| Formula | Space group | Case | Functional | Remark | Result |
|---|---|---|---|---|---|
| wurtzite-phase Al0.67Sc0.33N(0001) layer between two iridium (111) contacts held at the same potential | - | 8 cation planes thick, ordered alloy with zigzag chains of the rarer cation, fcc Ir strained to fit the film, abrupt single-domain model, at the interface that the polarization points toward | r²SCAN+rVV10 | not checked against measurements | areal density of contacts from the film's Al to the electrode's Ir 14.5 per nm²; shortest length of contacts from the film's Al to the electrode's Ir 2.55 Å; mean length of contacts from the film's Al to the electrode's Ir 2.77 Å; areal density of contacts from the film's Sc to the electrode's Ir 14.5 per nm²; shortest length of contacts from the film's Sc to the electrode's Ir 2.66 Å; mean length of contacts from the film's Sc to the electrode's Ir 3.20 Å |
| interstitially incorporated K in amorphous Na2Si2O5 | - | net charge +1, Fermi energy at midgap, cell average over ground-state sites | PBEsol on r²SCAN geometries | not checked against measurements; a learned potential made the glass | solution energy (against bulk K) -1.60 eV; solution energy (against a free K atom) -2.53 eV |
| an isolated pair of neutral Ar and Sn atoms | - | lowest electronic state found, classical scattering by the repulsive part of the potential, by centre-of-mass energy | scalar-relativistic LDA | not checked against measurements | momentum-transfer cross section (at 100 eV) 4.52 Å²; momentum-transfer cross section (at 300 eV) 2.65 Å²; momentum-transfer cross section (at 1000 eV) 1.37 Å²; momentum-transfer cross section (at 3000 eV) 0.671 Å² |
| gas-phase reaction MoOCl4 + Si(NH2)(OSiH3)3 → MoO(NHSi(OSiH3)3)Cl3 + HCl | - | second reactant: a molecular model of an amino group on oxide; surface modeled: silicon oxynitride | ωB97X-D3(BJ) | - | activation entropy at 298 K and 1 bar (from separated reactants, singlet path) -214.0 J/(mol K); zero-point contribution to the activation enthalpy (from separated reactants, singlet path) -6.4 kJ/mol |
| a-InGaZnO4 (cooling rate 270 K/ps) | - | Ga atom (bonded to 4 O; 3.24 Å from the defect) at an O vacancy holding two H (charge +2; as one H on metal and a hydroxyl; the missing O was bonded to 2 In and 2 Ga; nearest metals Ga at 1.8 Å, In at 2.0 Å, Ga at 2.4 Å, In at 2.6 Å and In at 3.7 Å) | HSE06 on r²SCAN geometries | such values missed their lab check; a learned potential made the glass | quadrupole coupling C_Q of ⁷¹Ga -11.8 MHz |
| Pt | Fm-3m | Cl trapped at a vacancy, Cl next to 9 Pt, including the vacancy's formation, Cl taken from Cl2 gas | RPBE on rescaled r²SCAN geometries | not checked against measurements; run without spin, though r2SCAN would give the crystal moments | solution energy (without zero-point energy) 2.84 eV; solution energy (with zero-point energy from r2SCAN) 2.86 eV |
| the reaction HCN* → CN* + H* on Rh(111) | - | - | harmonic transition-state theory on RPBE//rev-vdW-DF2 | - | log10 of the forward rate constant in s⁻¹ (200 °C) 5.9; log10 of the forward rate constant in s⁻¹ (300 °C) 7.3; log10 of the forward rate constant in s⁻¹ (400 °C) 8.4; log10 of the backward rate constant in s⁻¹ (300 °C, per site at unit coverages) 6.1; log10 of the reaction probability per collision from the gas (300 °C) -2.8 |
| zinc-blende BP | F-43m, #216 | interstitial nickel, neutral charge state, defect density 1×10²⁰ cm⁻³ | r²SCAN + T-matrix and Boltzmann transport | this method missed its lab check | lattice thermal conductivity at 300 K (free paths limited by boundaries to 20 nm) 31.0 W/(m K); lattice thermal conductivity at 300 K (free paths limited by boundaries to 100 nm) 81.3 W/(m K); lattice thermal conductivity at 300 K (free paths limited by boundaries to 1000 nm) 151 W/(m K) |
| Si0.5Ge0.5(100)-(2×1), with one H on each dimer atom | - | etch step (*Ge)2(*SiH)GeF + HF(g) + H2O(g) → (*Ge)2GeF2 + *SiH2 + H2O(g) (HF breaking the Ge-Si dimer bond, with H2O as the proton's relay), simulation cell with a 1.22 nm² cross-section parallel to the surface | r²SCAN+rVV10 | one random arrangement of the alloy | Ge-F distance at the transition state (a bond that the reaction forms) 1.90 Å; O-H distance at the transition state (a bond that the reaction forms) 1.11 Å; Si-H distance at the transition state (a bond that the reaction forms) 2.24 Å; F-H distance at the transition state (a bond that the reaction breaks) 1.24 Å; O-H distance at the transition state (a bond that the reaction breaks) 1.01 Å; Ge-Si distance at the transition state (a bond that the reaction breaks) 3.26 Å |
| Ga-substituted wurtzite Al0.67Sc0.33N (8.33% cation-site substitution) | - | (0001) film, εxx = εyy = -1%, single SQS cell (Al28Sc16Ga4N48), single ferroelectric domain | LDA | not checked against measurements | piezoelectric constant e33 2.34 C/m²; piezoelectric constant e31 -0.80 C/m²; piezoelectric constant e15 -0.34 C/m²; piezoelectric constant e31,f of a clamped film -2.31 C/m² |
| ferroelectric LiTaO3 | R3c | interstitial Ru | HSE | a lower state may be missing; a further charge may be stable; this method missed its lab check | highest stable charge 5 e; lowest stable charge 0.00 e |
| CH3CH* → CH2CH* + H* on Co(0001) | - | - | optB88-vdW//rev-vdW-DF2 | the same calculation in rev-vdW-DF2 missed its lab check | activation barrier from the adsorbed reactant 0.47 eV |
| isolated system of two neutral lanthanum atoms | - | zero of energy at infinitely separated atoms, lowest electronic state obtained | scalar-relativistic PBE0 | not checked against measurements | interaction energy (0.35 Å apart) 11115.0 eV; interaction energy (0.4 Å apart) 7648.4 eV; interaction energy (0.45 Å apart) 5422.4 eV; interaction energy (0.5 Å apart) 3824.8 eV; interaction energy (0.6 Å apart) 2084.0 eV; interaction energy (0.7 Å apart) 1253.5 eV |
| gas-phase reaction SeF3⁻ → SeF2 + F⁻ | - | - | ωB97M-V//ωB97X-D3(BJ) | not checked against measurements | dissociation energy at 0 K 2.51 eV |
| a-InGaZnO (In:Ga:Zn = 1:1:2) | - | Ga atom (bonded to 4 O; 3.40 Å from the defect) at an O vacancy (charge +2; the missing O was bonded to 1 In, 1 Ga and 2 Zn; nearest metals Zn at 2.4 Å, Zn at 2.4 Å, Ga at 2.6 Å, Zn at 3.3 Å and Ga at 3.4 Å) | LAK on r²SCAN geometries | such values missed their lab check; a learned potential made the glass; includes a lasting rearrangement of the glass | quadrupole coupling C_Q of ⁷¹Ga 36.1 MHz |
| the third transition state in the aqueous cleavage of the Si-H bond of SiH(SiH3)2-H (a cluster model of silicon) by OH⁻ | - | 3 further explicit waters, etchant at 1 mol/L, associative path; at this point: H transfer | ωB97M-V/SMD//B3LYP-D4 | - | intrinsic atomic orbital charge on the central Si 0.70 e; intrinsic atomic orbital charge on the leaving H -0.46 e |